Simulation summary

- C2H2 on fluorinated α-Al2O3(0001) with 15.3 bridging F/nm², 0.73 intact molecules per nm²: rev-vdW-DF2//r2SCAN+rVV10 (remark: not checked against measurements) E_slab+ads − E_slab − E_ads,free -0.13 eV
- reduced-density amorphous InGaZnO4 (ρ = 5.53 g cm⁻³), O atom (bonded to 1 In, 1 Ga and 1 Zn; 3.34 Å from the defect) at an O vacancy (charge +2; the missing O was bonded to 2 In and 2 Zn; nearest metals In at 2.0 Å, Zn at 2.5 Å, In at 2.6 Å, Zn at 3.1 Å and Zn at 3.3 Å): LAK on r2SCAN geometries (remark: such values missed their lab check; a learned potential made the glass; includes a lasting rearrangement of the glass) ¹⁷O quadrupole coupling constant (C_Q) -3.94 MHz
- amorphous HfO2 with 6.7 F atoms/nm², surface Hf atom (bonded to 5 O and F, and to N of the adsorbate; 3.3 Å below the adsorbate-free surface's top heavy atom) beside intact adsorbed SiMe3(NMe2), coverage 0.84 × 10¹⁴ cm⁻²: PBEsol ΔSCF on r2SCAN+rVV10 geometries (remark: its lab check passed, but had no case like this; one small patch, and a learned potential made the glass; the surface is metastable, as it has a lower form; less sure for a transition metal in a compound) Hf 4f7/2 binding energy shift relative to the substrate peak 0.59 eV
- AlClI* → AlCl* + I* on Al/Rh-terminated RhAl(110): optB88-vdW//rev-vdW-DF2 (remark: this method puts whole depositions too far uphill; a pose with a barely broken bond is lower) reaction energy with each species adsorbed separately -0.58 eV
- amorphous Ga2O3, O atom (bonded to 4 Ga; 3.18 Å from the defect) at interstitial H (charge +1; as a hydroxyl; nearest metals Ga at 2.4 Å, Ga at 2.5 Å, Ga at 2.6 Å, Ga at 2.6 Å and Ga at 2.7 Å): DFT (r2SCAN) (remark: such values missed their lab check; a learned potential made the glass) ¹⁷O quadrupole coupling constant (C_Q) 4.35 MHz, quadrupole asymmetry parameter η 0.33
- gas-phase negative ion formation via e⁻ + Rh(O)H → RhH⁻ + O: CCSD(T)//ωB97X-D3(BJ) (remark: not checked against measurements; some of this molecule's thresholds have a large triples correction; spin-contaminated) minimum energy thermochemically required for the reaction at 0 K 2.88 eV
- polar orthorhombic (Pca21) Hf0.5Zr0.5O2 with La on 6.25% of the cation sites and compensating vacancies on 1.56% of the O sites, clamped to the polar phase's (111) plane at -1% biaxial strain, in its own lowest orientation, one quasi-random Hf15Zr15La2O63 cell: DFT (r2SCAN) (remark: not checked against measurements) relative energy with respect to the ferroelectric Pca2_1 film 0.0 meV per formula unit
- AlCl3 adsorbed on the clean InP(110) surface, 0.68 intact molecules per nm²: HSE06-D3//r2SCAN+rVV10 (remark: the same calculation in r2SCAN+rVV10 missed its lab check; counts from the monomer, though the vapour can be largely dimers) E_slab+ads − E_slab − E_ads,free -2.62 eV
- amorphous In-Ga oxide (In:Ga = 1:1), O atom (bonded to 3 In and 1 Ga; 3.51 Å from the defect) at interstitial H (charge +1; as a hydroxyl; nearest metals Ga at 2.4 Å, In at 2.7 Å, Ga at 2.8 Å, In at 2.9 Å and In at 3.1 Å): DFT (r2SCAN) (remark: not checked against measurements; a learned potential made the glass; includes a lasting rearrangement of the glass; without the cell's charged background, about 0.2 eV higher per unit of positive charge; with the core hole its sign may differ) initial-state O 1s binding energy relative to the average for oxygen in the defect-free film 0.82 eV, change in the atom's initial-state O 1s binding energy on introducing the defect 0.07 eV
- isolated neutral Sc–As atom pair, energies in the center-of-mass system, collision at zero impact parameter, lowest state found: scalar-relativistic CCSD(T) (remark: not checked against measurements) turning-point distance for a collision energy of 3000 eV 0.3682 Å
- reaction Ti(CH3CH(CH3)O)2(NH2)* + H* → Ti(CH3CH(CH3)O)(NH2)* + CH3CH(CH3)OH* on N/Ti-terminated TiN(100): optB88-vdW//rev-vdW-DF2 (remark: the same calculation in rev-vdW-DF2 missed its lab check; the saddle is only one stage's, and another may be higher; DFT didn't follow the whole path) E_a relative to separately adsorbed reactants 1.57 eV
- zincite (zinc oxide), Sn substituting for Zn neighboring a vacancy on the Zn sublattice, charge q = +2, electron spin 1, symmetry ≈ Cs: DD-PBE0 on HSE06 geometries summed spin population Σρ(O) 1.96 electrons, summed spin population Σρ(Sn) 0.00 electrons, summed spin population Σρ(Zn) 0.04 electrons
- beryllium- and zirconium-codoped wurtzite AlN, with 16.7% and 16.7% of cation sites occupied, respectively, fully relaxed, single Al32Be8Zr8N48 SQS: DFT (r2SCAN) ε_⊥^S (static, E ⊥ c) 10.87, ε_zz (static, z ∥ c) at constant strain 15.28
- AlBr2I_ad → AlBrI_ad + Br_ad on Al-terminated γ-TiAl (110): r2SCAN+rVV10//rev-vdW-DF2 (remark: this method puts whole depositions too far uphill; the slab's lower magnetic state isn't used) reaction energy with each species adsorbed separately 0.04 eV
- GaAs(110), with one OH on each top Ga and one H on each top As, etch step *Ga + *AsH + HF(g) + HF(g) → *Ga-F + *AsH-H + HF(g) (HF splitting its H-F bond over Ga and AsH, with a second HF as the proton's relay), cell area 1.35 nm²: RPBE//r2SCAN+rVV10 (remark: not checked against measurements; an adsorbed atom ends beneath the surface; the surface is metastable, as it has a lower form) lowest reaction energy found among the sites, separated reactants to separated products 0.24 eV
- amorphous indium gallium zinc oxide with an atomic ratio of In:Ga:Zn = 2:1:3, O atom (of a hydroxyl; neighbours Zn at 2.01 Å (which has 4 O), Ga at 2.19 Å (5 O), In at 2.21 Å (6 O); H at 0.980 Å; 0.98 Å from the defect) at interstitial H (charge +1; as a hydroxyl; nearest metals Zn at 2.3 Å, In at 2.3 Å, Zn at 2.4 Å, Ga at 2.7 Å and Zn at 3.0 Å): LAK ΔSCF on r2SCAN geometries (remark: a learned potential made the glass; without the cell's charged background, about 0.2 eV higher per unit of positive charge) O 1s BE shift vs. mean O BE of the defect-free film 1.80 eV
- iridium (Ir) in Fm-3m, random substitution of iridium by phosphorus, 5.8 for every 100 atomic sites of the perfect crystal: DFT (PBEsol) shortest P–P distance 3.03 Å, smallest separation between any phosphorus atom and its nearest iridium neighbour 2.24 Å, shortest Ir–Ir distance 2.54 Å
- monoclinic zirconia in P2_1/c, interstitial H atom, charge 0, spin 1/2, about C1 symmetry, nucleus: Zr with 7 O at 2.05 to 2.29 Å, 3.32 Å from the atom with the most spin: PBEsol on HSE06 geometries (remark: hardly checked against measurements for such a metal; this charge is never the stable one; much of the isotropic part may be the PAW potential's error; the isotropic part is numerically unsure by about 3 MHz; the orbital term is left out, and may be large; the isotropic part lacks core polarization) ⁹¹Zr Fermi contact term A_iso 8.53 MHz
- C–H bond scission in adsorbed ethylcyclopentadienyl to give cyclo[C(CHCH3)CHCHCHCH]* + H* on Co(0001): r2SCAN+rVV10//rev-vdW-DF2 (remark: not checked against measurements) reaction energy with each species adsorbed separately -0.10 eV
- C2H5-covered Al/Ir-terminated IrAl(110), A = 1.02 nm²: rev-vdW-DF2 (remark: a forced packing, past saturation) WF at 9.8 per nm² 3.91 eV, Δq_Bader per adsorbate (mean, negative for electron gain) at 9.8 nm⁻² -0.27 e
- gas-phase reaction RuCp2 + Si(CH3)(OSiH3)3 → Ru(CH3)Cp + Si(OSiH3)3(cyclo[CHCHCHCHCH]), second reactant: a molecular model of a methyl; surface modeled: a low-k organosilicate: ωB97X-D3(BJ) ΔS_r(T = 298 K, P = 1 bar) 48.8 J/(mol K), ΔZPE of reaction -10.2 kJ/mol
- dissociative electron attachment to gas-phase Ni(NH2) giving Ni⁻ + NH2: ωB97M-V//ωB97X-D3(BJ) (remark: not checked against measurements; the double hybrid and the other functionals disagree) minimum energy thermochemically required for the reaction at 0 K 1.78 eV
- HZO (HfZrO4) in Pc, C substituting for O neighboring a vacancy on the O sublattice, polar orthorhombic phase, Hf and Zr in alternate (001) planes, charge -1, spin 1/2, on the O site with 1 Hf and 2 Zr at a mean 2.11 Å and the O site with 2 Hf and 2 Zr at a mean 2.19 Å, about C1 symmetry, nucleus: C with 2 Zr at 2.08 to 2.18 Å and 2 Hf at 2.12 to 2.15 Å, part of the defect, 4.43 Å from the atom with the most spin: hybrid DFT (HSE06) (remark: this charge is never the stable one) isotropic ¹³C hyperfine coupling constant 7.55 MHz, ¹³C anisotropic hyperfine parameter b (A∥ = a + 2b) 4.75 MHz, integrated spin magnetization in the atom's Voronoi volume 0.061 electrons, N_s↑ − N_s↓ in the atom's PAW sphere 0.002 electrons, l = 1 component of the spin population in the atom's PAW sphere 0.021 electrons
- F-43m InP containing 7.3×10²⁰ cm⁻³ of Si_In defects (3.7% of In sites), periodic dopant array, charge state q = 0, cell fixed to the undoped r2SCAN+rVV10 lattice, no SOC: TASK on r2SCAN geometries (remark: not checked against measurements; the sampled k-points may miss some valleys) height of the Fermi level above the conduction band bottom in the undoped crystal with the same free-electron density and a uniform neutralising background 0.760 eV